DFT results

When H4Li2Pd (space group I4/mmm, tetragonal) is calculated with PBEsol, the calculated minimum vertical band gap is 1.994 eV.